Calculated properties

Task: estimate the r²SCAN+rVV10 result for InScSe2 (#166).
Answer: volumetric mass density 5.26 g/cm^3, decomposition energy ΔE_d (compound minus competing phases) 35 meV/atom and cohesive energy of the solid 4.42 eV per atom

Task: estimate the r²SCAN+rVV10 result for Ta5W11 (#6).
Answer: magnetic moment per atom 0.00 Bohr magnetons per atom

Task: estimate the r2SCAN meta-GGA result for the (001) surface of Al4IrPrSi2 (#123) (same orientation, cut at a different position).
Answer: surface energy per unit area 1.32 J m⁻²

Task: estimate the r2SCAN meta-GGA result for B4NiTm (#55).
Answer: bulk modulus B_0 212 GPa